[HSE06 on r2SCAN geometries] a-InGaZnO4 obtained at a quenching rate of 270 K ps⁻¹, In atom (with a share of the trapped electrons; neighbours O at 2.15, 2.16, 2.27, 2.34 and 2.37 Å; nearest metal Ga at 2.60 Å; 2.34 Å from the defect) at an O vacancy holding one H (charge -1; as H on metal; the missing O was bonded to 1 In, 1 Ga and 2 Zn; nearest metals Ga at 1.9 Å, Zn at 2.1 Å, In at 2.3 Å, Ga at 2.4 Å and Zn at 2.5 Å) (remark: such values missed their lab check, which had only other elements; a learned potential made the glass; metals trap two of the electrons, and in HSE06 such forms are almost never as stable as charge +1): ¹¹⁵In nuclear quadrupole coupling constant (C_Q) = 272 MHz, EFG asymmetry parameter η = 0.71
[r²SCAN] amorphous phase of In-Ga-Zn-O with 3:1:2 cation stoichiometry, In atom (bonded to 5 O; 2.41 Å from the defect) at an O vacancy (charge +2; the missing O was bonded to 4 In; nearest metals In at 2.0 Å, In at 2.3 Å, In at 2.4 Å, In at 2.4 Å and Ga at 3.3 Å) (remark: such values missed their lab check, which had only other elements; a learned potential made the glass; includes a lasting rearrangement of the glass): ¹¹⁵In nuclear quadrupole coupling constant (C_Q) = 213 MHz, EFG asymmetry parameter η = 0.84
[HSE06 on r2SCAN geometries] amorphous In2O3, In atom (bonded to 6 O at 2.08 to 2.28 Å), non-defective cell, melt-quench realization 2 (remark: such values missed their lab check, which had only other elements; a learned potential made the glass): ¹¹⁵In nuclear quadrupole coupling constant (C_Q) = 201 MHz
[r²SCAN] amorphous indium-gallium oxide (1:1 In:Ga), In atom (bonded to 5 O and 1 H; to 5 O without the defect; 1.85 Å from the defect) at an O vacancy holding one H (charge +1; as H on metal; the missing O was bonded to 2 In and 1 Ga; nearest metals In at 1.8 Å, In at 2.0 Å, Ga at 2.8 Å, In at 3.6 Å and Ga at 3.7 Å) (remark: such values missed their lab check, which had only other elements; a learned potential made the glass; includes a lasting rearrangement of the glass): ¹¹⁵In nuclear quadrupole coupling constant (C_Q) = -239 MHz, EFG asymmetry parameter η = 0.89
[HSE06 on r2SCAN geometries] amorphous In-Ga-Zn oxide (In:Ga:Zn = 2:1:1), In atom (bonded to 6 O; 3.56 Å from the defect) at an O vacancy holding one H (charge -1; as H on metal; the missing O was bonded to 3 In and 1 Zn; nearest metals Zn at 1.8 Å, In at 2.2 Å, In at 2.7 Å, In at 2.8 Å and In at 3.4 Å) (remark: such values missed their lab check, which had only other elements; a learned potential made the glass; it may ionize in a larger cell; metals trap two of the electrons, and in HSE06 such forms are almost never as stable as charge +1): ¹¹⁵In nuclear quadrupole coupling constant (C_Q) = -199 MHz
[r²SCAN] amorphous phase of In-Ga-Zn-O with 5:1:3 cation stoichiometry, In atom (bonded to 6 O; 3.99 Å from the defect) at an O vacancy (charge +2; the missing O was bonded to 2 In, 1 Ga and 1 Zn; nearest metals In at 2.3 Å, In at 2.3 Å, Zn at 2.5 Å, Ga at 2.9 Å and In at 3.3 Å) (remark: such values missed their lab check, which had only other elements; a learned potential made the glass; the structure isn't a minimum in HSE06; includes a lasting rearrangement of the glass): ¹¹⁵In nuclear quadrupole coupling constant (C_Q) = -91 MHz, EFG asymmetry parameter η = 0.20
[LAK on r2SCAN geometries] amorphous phase of In-Ga-Zn-O with 5:1:6 cation stoichiometry, In atom (bonded to 5 O; to 6 O without the defect; 2.25 Å from the defect) at an O vacancy (charge +2; the missing O was bonded to 4 In; nearest metals In at 1.8 Å, In at 2.2 Å, In at 2.2 Å, In at 2.8 Å and In at 3.6 Å) (remark: such values missed their lab check, which had only other elements; a learned potential made the glass; includes a lasting rearrangement of the glass): ¹¹⁵In nuclear quadrupole coupling constant (C_Q) = 166 MHz
[r2SCAN with semicore states] amorphous phase of In-Ga-Zn-O with 4:1:1 cation stoichiometry, In atom (bonded to 6 O at 2.12 to 2.31 Å), non-defective cell, melt-quench realization 2 (remark: such values missed their lab check, which had only other elements; a learned potential made the glass): ¹¹⁵In nuclear quadrupole coupling constant (C_Q) = -205 MHz
[HSE06 on r2SCAN geometries] amorphous In-Ga oxide (In:Ga = 3:1), In atom (bonded to 5 O; 3.93 Å from the defect) at an O vacancy holding two H (charge +2; as one H on metal and a hydroxyl; the missing O was bonded to 3 In; nearest metals In at 1.8 Å, In at 2.2 Å, In at 2.3 Å, In at 3.7 Å and In at 3.7 Å) (remark: such values missed their lab check, which had only other elements; a learned potential made the glass): ¹¹⁵In nuclear quadrupole coupling constant (C_Q) = 196 MHz